DFT results

Formula	Symmetry	Case	Functional	Result
K3AgO	Pm-3m	-	DFT (r2SCAN)	volume 30 Å³/atom
Co2PtS3	P-4m2	transition: Néel	PBE+U linear response	Curie-Weiss temperature by linear response -555 K; magnon bandwidth by linear response 79 meV; magnon speed by linear response 26.2 km/s